crystal	space group	case	method	remark	result
Pb3Sn2SeTe4	Imm2, No. 44	-	r²SCAN+rVV10	-	directionally averaged hole effective mass (harmonic mean) 0.070 mₑ
TlAu3O6	C2/m, No. 12	-	rVV10	-	directionally averaged hole effective mass (harmonic mean) 1.349 mₑ; isotropic shear modulus μ (Hill approximation) 28.52 GPa; E_Hill 76.25 GPa; Poisson's ratio νH in the Hill approximation 0.337
Ga2SeTe2	Cc, No. 9	-	GLLB-SC	-	directionally averaged hole effective mass (harmonic mean) 0.400 mₑ
Cs2NaScH6	Fm-3m	-	LDA+SOC	-	directionally averaged hole effective mass (harmonic mean) 0.969 mₑ
Cs2K2Na4TeSe3	Pm, No. 6	-	DFT-PBEsol	-	directionally averaged hole effective mass (harmonic mean) 1.087 mₑ; enthalpy of mixing ΔH_mix from the P21/m end members CsKNa2Te2 and CsKNa2Se2 10.09 meV per atom
Sr2BiSbO4BrCl	Pm	-	DFT-r2SCAN	-	directionally averaged hole effective mass (harmonic mean) 1.502 mₑ; enthalpy of mixing ΔH_mix from the Pm end members Sr2Sb2O4BrCl and Sr2Bi2O4BrCl -1.557 meV per atom
SrPtPoO6	P312, No. 149	-	DFT-PBEsol	doubtful	directionally averaged hole effective mass (harmonic mean) 1.542 mₑ
CsIBr2	R-3m	-	WC	-	directionally averaged hole effective mass (harmonic mean) 1.585 mₑ
TiCl2	R3m	sheet, 2 layers	r²SCAN+D3(BJ)	-	directionally averaged hole effective mass (harmonic mean) 0.601 mₑ
RbMgSb	P4/nmm, No. 129	-	r²SCAN+D3(BJ)	-	directionally averaged hole effective mass (harmonic mean) 0.526 mₑ
SrCaCu4O4	I-4m2, No. 119	-	DFT-r2SCAN	-	directionally averaged hole effective mass (harmonic mean) 0.717 mₑ; enthalpy of mixing ΔH_mix from the I41/amd end members SrCu2O2 and CaCu2O2 6.771 meV per atom
CaV2O6 (calcium metavanadate)	C2/c, No. 15	-	BEEF-vdW	doubtful	directionally averaged hole effective mass (harmonic mean) 3.429 mₑ